Simulation summary

Formula; Case; Functional; Remark; Bader charge of the reacting N atom at the transition state [e]; Bader charge of the reacting B atom at the transition state [e]; Bader charge of the reacting Mo atom at the transition state [e]; Bader charge of the reacting Cl atom at the transition state [e]
a-Si3N4 with an areal density of 4.3 per nm² for NH2 and 4.3 per nm² for NH; "reaction N-[C6H12BO2]* + MoCl5 → N-MoCl4* + [C6H12BO2]Cl at a full inhibitor layer of pinacolborane (bound by HBpin + H* → BC6H12O2* + H2; 1.7 per nm²), less one molecule per cell,, 1.16 nm² surface unit cell"; r²SCAN+rVV10; "one patch of a glass that a learned potential made; the slab has a lower form"; -1.85; 2.26; 2.09; -0.63